Computed values

Crystal	Symmetry	Case	Method	Remark	Result
YB4	P4/mbm	N substituting for B (site 1 of 3), 1 in 32	r2SCAN meta-GGA	-	mean density of states in a window of roughly ±0.4 eV centred on E_F 0.126 states/eV per atom
AuAg3Se2	R32	lead-for-silver substitution, 1 in 12	HSE06 hybrid DFT	doubtful: it includes the strain energy of another functional's geometry	ΔE_sub 0.72 eV